{"compound": "ordered ScHf0.5Zr2.5", "space_group": "I4mm", "method": "r²SCAN", "ΔEf [eV per atom]": 0.08}